First-principles data

cubic Hf2CoNi (Fm-3m)
functional: r2SCAN
states at Fermi level with spin-orbit coupling: 0.65 per eV per atom
cohesive energy with spin-orbit coupling: 5.69 eV/atom

Mg2PtAu (P4/mmm)
functional: r2SCAN
states at Fermi level with spin-orbit coupling: 0.27 per eV per atom

tetragonal HfRhPt2 (P4/mmm)
functional: r2SCAN
states at Fermi level with spin-orbit coupling: 0.72 per eV per atom
cohesive energy with spin-orbit coupling: 6.46 eV/atom

trigonal Rb3LiTl2F9 (P-3m1)
functional: r2SCAN
states at Fermi level with spin-orbit coupling: 0.10 per eV per atom

tetragonal Ca2AgZn3Sn4 (P-4m2)
functional: r2SCAN
states at Fermi level with spin-orbit coupling: 0.25 per eV per atom

rhombohedral Li3MnNp3Se8 (R-3m)
functional: r2SCAN
states at Fermi level with spin-orbit coupling: 0.46 per eV per atom

orthorhombic Bi (Pmmn)
functional: r2SCAN+rVV10
states at Fermi level with spin-orbit coupling: 0.17 per eV per atom

Am6ZrO12 (R-3)
functional: r2SCAN
states at Fermi level with spin-orbit coupling: 0.64 per eV per atom

trigonal IrPt2Sb6 (P-31m)
functional: r2SCAN
states at Fermi level with spin-orbit coupling: 0.31 per eV per atom

RhInSn3 (C2/m)
functional: r2SCAN
states at Fermi level with spin-orbit coupling: 0.33 per eV per atom

monoclinic La6Ir3Ag (P21/m)
functional: r2SCAN
states at Fermi level with spin-orbit coupling: 0.66 per eV per atom

tetragonal HfPd6Pt (P4/mmm)
functional: r2SCAN
states at Fermi level with spin-orbit coupling: 0.86 per eV per atom

LaRhPtP2 (P4/nmm)
functional: r2SCAN
states at Fermi level with spin-orbit coupling: 0.40 per eV per atom
cohesive energy with spin-orbit coupling: 5.38 eV/atom

monoclinic La3IrSi3 (C2/m)
functional: r2SCAN
states at Fermi level with spin-orbit coupling: 0.58 per eV per atom
cohesive energy with spin-orbit coupling: 5.44 eV/atom

orthorhombic Y3SnTe2 (Immm)
functional: r2SCAN+rVV10
states at Fermi level with spin-orbit coupling: 0.31 per eV per atom

monoclinic La3Au4Ge4 (C2/m)
functional: r2SCAN
states at Fermi level with spin-orbit coupling: 0.33 per eV per atom

tetragonal Hf2Pd9Ag (P4/mmm)
functional: r2SCAN
states at Fermi level with spin-orbit coupling: 0.39 per eV per atom

tetragonal TiIrPtAl (I-4m2)
functional: r2SCAN
states at Fermi level with spin-orbit coupling: 0.13 per eV per atom
cohesive energy with spin-orbit coupling: 5.99 eV/atom

tetragonal CaTaIr2 (P4/mmm)
functional: r2SCAN
states at Fermi level with spin-orbit coupling: 0.53 per eV per atom
cohesive energy with spin-orbit coupling: 6.15 eV/atom

tetragonal La5BiTe4 (I4/mmm)
functional: r2SCAN+rVV10
states at Fermi level with spin-orbit coupling: 0.62 per eV per atom

tetragonal Hf4Co4Si7 (I4/mmm)
functional: r2SCAN
states at Fermi level with spin-orbit coupling: 0.34 per eV per atom
cohesive energy with spin-orbit coupling: 5.75 eV/atom

triclinic Pt2Ag4Au3 (P-1)
functional: r2SCAN
states at Fermi level with spin-orbit coupling: 0.33 per eV per atom

Sc4SnSiN (Cmcm)
functional: r2SCAN
states at Fermi level with spin-orbit coupling: 0.76 per eV per atom

tetragonal Nb2Pt9Zn (P4/mmm)
functional: r2SCAN
states at Fermi level with spin-orbit coupling: 0.21 per eV per atom
cohesive energy with spin-orbit coupling: 5.64 eV/atom

tetragonal V3Rh2Pt (P4/mmm)
functional: r2SCAN
states at Fermi level with spin-orbit coupling: 0.91 per eV per atom
cohesive energy with spin-orbit coupling: 5.40 eV/atom

monoclinic Pd7Pt5 (C2/m)
functional: r2SCAN
states at Fermi level with spin-orbit coupling: 1.32 per eV per atom

tetragonal Ni9ZnSb2 (P4/mmm)
functional: r2SCAN
states at Fermi level with spin-orbit coupling: 0.50 per eV per atom

orthorhombic VRuIr (Cmcm)
functional: r2SCAN
states at Fermi level with spin-orbit coupling: 0.97 per eV per atom
cohesive energy with spin-orbit coupling: 6.03 eV/atom

orthorhombic La2Mg4RhPt (Amm2)
functional: r2SCAN
states at Fermi level with spin-orbit coupling: 0.59 per eV per atom
cohesive energy with spin-orbit coupling: 3.73 eV/atom

hexagonal Sc3NiRu2Sn3 (P-62m)
functional: r2SCAN
states at Fermi level with spin-orbit coupling: 0.69 per eV per atom

rhombohedral CaY2Au4Al (R-3m)
functional: r2SCAN
states at Fermi level with spin-orbit coupling: 0.47 per eV per atom

orthorhombic IrPdB (Fdd2)
functional: r2SCAN
states at Fermi level with spin-orbit coupling: 0.40 per eV per atom